Calculated properties

Formula & Symmetry & System & experiment & Theory & Result \\
\hline
cubic Ca$_3$Pb & Pm$\bar{3}$m, no. 221 & - & - & r2SCAN meta-GGA & magnetization M 0.00 Bohr magnetons per atom \\
CuSbS2 & C2/c & no spin & CuSbS2 (Pnma): smallest direct gap = 1.6 eV (300 K, optical absorption) & r2SCAN meta-GGA & computed min. direct gap 1.36 eV \\